First-principles data

Task: estimate the HSE06 on r2SCAN geometries result for a Ga atom (with a share of the trapped electrons; neighbours O at 1.86, 1.87 and 1.93 Å; nearest metal Ga at 2.39 Å; 2.81 Å from the defect) at interstitial H (charge -1; as a hydroxyl; nearest metals Ga at 2.5 Å, Ga at 2.5 Å, Ga at 2.8 Å, Ga at 3.0 Å and Ga at 3.0 Å) in Ga2O3 (amorphous) (remark: such values missed their lab check; a learned potential made the glass; metals trap two of the electrons, and in HSE06 such forms are almost never as stable as charge +1; includes a lasting rearrangement of the glass).
Answer: ⁷¹Ga quadrupolar coupling constant C_Q -29.7 MHz and η_Q 0.66

Task: estimate the B2GP-PLYP-D3(BJ)//ωB97X-D3(BJ) result for the gas-phase dissociation Sc(vinyl)Cl2 → ScCl2 + C2H3 (remark: not checked against measurements).
Answer: BDE(0 K) 3.70 eV

Q: What does DFT (LDA) give for (Sc,Ta)-codoped HfO2 in the non-polar Pbcn phase, with Sc on 3.12% and Ta on 3.12% of cation sites (stress-free, one quasi-random Hf30ScTaO64 cell) (remark: not checked against measurements)?
A: The minimum pseudocubic lattice parameter is 4.873 Å, the intermediate pseudo-cubic cell parameter is 5.145 Å and the longest pseudocubic lattice parameter is 5.645 Å.

Task: estimate the HSE06 on r2SCAN+rVV10 geometries result for Pbcn Hf0.5Zr0.5O2 with Sn on 6.25% of the cation sublattice and 3.12% of the O sublattice vacant, uncompensated (stress-free, one quasi-random Hf15Zr15Sn2O62 cell) (remark: not checked against measurements).
Answer: ΔE vs. Pca2_1 58.6 meV per formula unit